Crystal & Symmetry & Case & Method & Computed band gap [eV] \\
\hline
BaGa$_6$ & P4/mmm, #123 & - & HSEsol & 0.00 \\
Sr$_2$HfS$_4$ & Pbam, #55 & +1% strain applied along the [010] axis & HSE06 hybrid DFT & 2.46 \\
KLi2P & R-3m & - & TASK & 2.50 \\
BaCdAl$_2$Si & Imm2, #44 & - & HSEsol+SOC & 0.00 \\